First-principles data

| Crystal | Symmetry | Method | Theoretical density [g/cm³] | Energy relative to the most stable decomposition products [meV/atom] | Atomization energy per atom [eV/atom] |
|---|---|---|---|---|---|
| AgBaF4 | I4/mcm | PBE | 4.82 | -12 | 4.04 |